hybrid DFT (HSE06) gives LiAgAlGaS4 [I-4] (remark: doubtful: it includes the strain energy of another functional's geometry) a ΔE_mix vs. I-42m LiAgAl2S4 and I-42m LiAgGa2S4 of 0.586 meV/atom.